{"formula": "orthorhombic YF₃", "case": "silicon dopant on a fluorine site, at the 4c lattice site, which has 3 yttrium and 8 fluorine atoms as neighbours (mean distance 2.63 Å)", "xc": "DD-RSH-CAM", "remark": "this charge state isn't settled", "Si–F nearest-neighbour bond length for charge 0 [Å]": 1.85, "silicon displacement from the lattice site in the 0 charge state [Å]": 0.65, "Si–Y nearest-neighbour bond length for charge -1 [Å]": 2.60, "silicon displacement from the lattice site in the -1 charge state [Å]": 0.29, "Si–Y nearest-neighbour bond length for charge -2 [Å]": 2.67, "silicon displacement from the lattice site in the -2 charge state [Å]": 1.10}